Simulation summary

Compound & Space group & Case & Theory & Remark & Result & experiment \\
\hline
hexagonal HfSe2 & #194 & two-dimensional crystal, 2-layer stack & PBE+D3(BJ) & - & ionisation energy 6.08 eV & - \\
chalcopyrite ZnSnAs2 & I-42d & (110) surface, 4.1 Å film & MACE-MPA-0 (machine-learned potential) & - & surface energy per unit area 0.49 J/m^2 & - \\
rhombohedral GeSb2Se2Te2 & #160 & Sb_Te^0 center (6-fold site), 28-atom host supercell, chemical potentials taken from the elemental phases & rev-vdW-DF2 & - & E_form -0.48 eV & - \\
orthorhombic ScPb2TaO6 & #38 & - & PBE0 & - & calculated largest energy gap near the Fermi level 4.573 eV; calculated E_LUMO − E_HOMO 4.573 eV & - \\
beta-HfNBr & - & two-dimensional crystal, 2-layer stack & PET-OMat-S+D3(BJ) (machine-learned potential) & - & cleaving energy 0.32 J/m^2 & - \\
fergusonite YNbO4 & C2/c & neutral Y-on-Nb antisite, 24-atom cell, from the pure elements & SevenNet-0+D3(BJ) (machine-learned potential) & - & E_form 2.79 eV & - \\
trigonal Cd2Zn4Se3Te3 & #156 & Va_Zn^0 center (site 1 of 4), 36-atom host supercell & PBEsol & - & calculated largest energy gap near the Fermi level 0.319 eV; calculated E_LUMO − E_HOMO 0.000 eV & - \\
1T-SnSe2 & - & two-dimensional crystal, 2-layer stack & rev-vdW-DF2 & - & CBM depth below vacuum 5.56 eV & SnSe2 (P-3m1): electron affinity = 5.18 eV (n-type) \\
monoclinic ordered Ge0.5Si2.5N4 & #6 & N_i^0 center, 28-atom host supercell, chemical potentials taken from the elemental phases & PBE & doubtful & E_form 5.11 eV & - \\
tetragonal MgRuSn4 & #140 & Ag_Mg center, substitution level 1/4 & r2SCAN & - & average DOS within approximately ±0.4 eV of the Fermi level 0.191 states/eV per atom & - \\
In2TeSe & P4/mmm & - & PBE & - & heat of formation -0.34 eV per atom & - \\
GaS & - & Va_Ga^0 center in a sheet, 36-atom host supercell & PBE & - & total spin moment ms of the cell 1 μ_B; largest atomic spin magnetic moment 0.139 μ_B & - \\
tetragonal BaSiGe & #109 & - & RPBE & - & average DOS within approximately ±0.4 eV of the Fermi level 0.347 states/eV per atom & - \\
trigonal ordered Mg0.25Zn0.75O & #156 & Va_Zn^0 center (site 1 of 3), 32-atom host supercell, chemical potentials taken from the elemental phases & PBEsol & - & E_form 5.61 eV & - \\
tetragonal YPtCd & #107 & - & LDA & - & average DOS within approximately ±0.4 eV of the Fermi level 0.379 states/eV per atom & - \\
3R-CuRhO2 & - & (11-20) facet, t_film = 9.2 Å & PW91 & - & CBM depth below vacuum 4.37 eV & - \\
monoclinic ZrPtS2Se2 & #6 & - & PBE0@PBE & - & calculated E_gap 1.55 eV & - \\
Ge4Si & C2/m & (100) surface, 17.2 Å film, hydrogen-capped & vdW-DF & - & ionisation energy 4.60 eV & - \\
β-GaN & - & (110) facet, t_film = 8.0 Å & WC & doubtful: it includes the strain energy of another functional's geometry & surface energy per unit area 2.01 J/m^2 & - \\
alpha-Ge3N4 & - & N_i^0 center, 28-atom host supercell & HSE06 & - & calculated largest energy gap near the Fermi level 1.471 eV; calculated E_LUMO − E_HOMO 1.067 eV; total spin moment ms of the cell 1 μ_B; largest atomic spin magnetic moment 0.556 μ_B & - \\
monoclinic Al4GeO8 & #12 & Va_O^0 center (next to 2 Al and 1 Ge), 26-atom host supercell, chemical potentials taken from the elemental phases & r²SCAN+D3(BJ) & doubtful: it includes the strain energy of another functional's geometry & E_form 6.11 eV & - \\
HfS2 & - & Va_Hf^0 center in a sheet, 36-atom host supercell & PBE & - & work function φ 6.39 eV & - \\
AlIn3O6 & R3 & - & LDA & - & average high-frequency dielectric constant 4.464; zero-frequency electronic refractive index (directional average) 2.113 & - \\
monoclinic HfZr2TiSO7 & #5 & - & PBEsol & doubtful & directionally averaged hole effective mass (harmonic mean) 1.287 m₀ & - \\
rutile SnO2 & - & (001) facet, t_film = 8.0 Å & WC & - & surface energy per unit area 2.04 J/m^2 & - \\
tetragonal ordered Zn0.5Cd0.5S & #115 & - & Stillinger-Weber (force field) & - & arithmetic mean of the Voigt and Reuss shear moduli 33.38 GPa; Hill Young's modulus EH 86.98 GPa; mixing enthalpy with respect to F-43m CdS and F-43m ZnS 18.29 meV/atom; Poisson's ratio νH in the Hill approximation 0.303; longitudinal sound velocity vl (polycrystalline) 5.104 km s⁻¹; polycrystalline transverse sound velocity 2.714 km s⁻¹ & - \\
hexagonal AuZn & #194 & (10-10) facet, t_film = 3.4 Å & PBEsol & - & average DOS within approximately ±0.2 eV of the Fermi level 0.368 states/eV per atom & - \\
Cu3Sn & Pmmn & (100) surface, 6.5 Å film & PBE & - & work function φ 4.56 eV & - \\
tetragonal NbAs & #109 & (100) facet, t_film = 3.4 Å & MACE-MPA-0 (machine-learned potential) & - & surface energy per unit area 1.64 J/m^2 & - \\
tetragonal MnFe3Ni12 & #123 & - & PBEsol & - & average DOS within approximately ±0.4 eV of the Fermi level 0.841 states/eV per atom; spin polarisation in the vicinity of the Fermi level -38.38 %; largest atomic spin magnetic moment 3.128 μ_B & - \\
Th2S3-type Ti2O3 & Pnma & (001) surface, 8.1 Å film & LAK & doubtful: it includes the strain energy of another functional's geometry & surface energy per unit area 2.21 J/m^2 & - \\
LaNiC2 & Amm2 & Si substituting for C, 1 in 16 & PBE & - & a 3.974 angstrom; b lattice parameter 4.648 angstrom; c-axis lattice parameter 6.307 angstrom; mean dopant–nearest-neighbour distance 1.763 angstrom; change in cell volume per atom 3.855 % & - \\